First-principles data

When Cs3KAg2P2 (space group Pm) is calculated with SOGGA11, the computed minimum vertical band gap is 1.210 eV.

When Mg3Hf2TiIr3Ga3 (space group Imm2) (biaxial ε∥ = +2.4%, (001) plane) is calculated with HSE06 hybrid DFT, the computed minimum vertical band gap is 1.657 eV.

We ran DFT-LDA on wurtzite aluminum nitride (under uniaxial strain of -1% in the [0001] direction) and found that its computed minimum vertical band gap is 4.623 eV. In experiments on unstrained AlN (adamantine, P63mc), the band gap is 6.2 eV (300 K).

When Sn2GeSi2 (space group R-3m) is calculated with HSE06 hybrid DFT (remark: doubtful), the computed minimum vertical band gap is 0.390 eV.

We ran HSE06 hybrid DFT on LaPbO2Cl (space group I4mm) and found that its computed minimum vertical band gap is 4.412 eV.

When YVO4 (space group I41/amd) is calculated with HSE06 hybrid DFT, the computed minimum vertical band gap is 4.491 eV. When YVO4 (I41/amd) is measured, the band gap is 3.7 eV (host lattice of activated phosphor).

When magnesium sulfide (space group R3m) is calculated with HISS, the computed minimum vertical band gap is 5.134 eV.

We ran HSE06 hybrid DFT on RbLi2AsBr6 (space group R-3) and found that its computed minimum vertical band gap is 4.023 eV.

We ran WC on BaClBr (space group Pnma) and found that its computed minimum vertical band gap is 4.856 eV.

When B4 magnesium selenide is calculated with evGW0@PBEsol, the computed minimum vertical band gap is 4.276 eV. In experiments on MgSe (zincblende, F-43m), the band gap is 4.0 eV.

We ran DFT-LDA on zinc-blende ZnSe (space group F-43m) (under uniaxial strain of +1.5% in the [111] direction) and found that its computed minimum vertical band gap is 0.968 eV. Experimentally, unstrained ZnSe (zincblende, F-43m) has a band gap of 2.7 eV (298 K).

When Cd5ZnSSe5 (space group R3) (biaxial ε∥ = +0.5%, (0001) plane) is calculated with HSE06 hybrid DFT, the computed minimum vertical band gap is 1.756 eV, the E_strain is 0.395 meV per atom and the average of the two in-plane principal stresses (tension taken as positive) is 0.461 GPa.

We ran HISS+SOC on Cu2ZrS3 (space group C2/m) and found that its computed minimum vertical band gap is 1.974 eV.

We ran r2SCAN meta-GGA on CdBeSSe (space group Pmn2_1) and found that its computed minimum vertical band gap is 2.477 eV.

When GaAlN2 (space group Pmc2_1) is calculated with vdW-DF, the computed minimum vertical band gap is 3.324 eV.

We ran GW (G0W0@r2SCAN) on chalcostibite copper antimony disulfide (uniaxially strained by +1% along [001], zero transverse strain) and found that its computed minimum vertical band gap is 1.155 eV. When unstrained CuSbS2 (Pnma) is measured, the smallest direct gap is 1.6 eV (300 K, optical absorption).

We ran N12-SX on Fr5CuO2S (space group P4/mmm) and found that its computed minimum vertical band gap is 1.675 eV.

When CaBiAsO6 (space group P312) (-0.5% biaxial strain in the (11-20) plane) is calculated with GLLB-SC, the computed minimum vertical band gap is 3.836 eV.

We ran HSEsol on Al4PAsSb2 (space group P3m1) and found that its computed minimum vertical band gap is 0.986 eV.

We ran r2SCAN+SOC on Lu2Cu2S2TeSe (space group Cm) and found that its computed minimum vertical band gap is 1.261 eV.

When Rb2BeO2 (space group I4/mmm) is calculated with DFT-LDA, the computed minimum vertical band gap is 2.651 eV.

We ran DD-RSH-CAM on Al4SnSiTe2 (space group I-4) and found that its computed minimum vertical band gap is 1.516 eV.

We ran DFT-LDA on Cd2STe (space group Pmn2_1) (P = 1.5 GPa) and found that its computed minimum vertical band gap is 0.353 eV.

When Mg2Zn2SSe3 (space group P3m1) is calculated with mTASK, the computed minimum vertical band gap is 3.487 eV.